a-SiO2 surface with OH coverage of 4.1 nm⁻², etch step (*O)2SiF2 + HCOOH(g) → (*O)SiF2(OCHO) + *OH (HCOOH breaking the Si-O back bond; once the site has reacted with 1 HF), at the Si that starts bonded to F at 1.57, F at 1.58, O at 1.60 and O at 1.61 Å, whose 1.61 Å bond breaks, 1.45 nm² cell / r2SCAN+rVV10 (remark: one patch of a glass that a learned potential made; one site of one small amorphous model; the surface is metastable, as it has a lower form; charges from the smooth valence density) / q_Bader(reacting Si) at the TS: 3.27 e / q_Bader(reacting H) at the TS: 0.70 e